## Ba2 O6 Sc1 Ta1 (space group P4/mmm)
GGA-PBEsol results
remark: without LO-TO splitting
highest optical phonon frequency at Γ: 750 cm⁻¹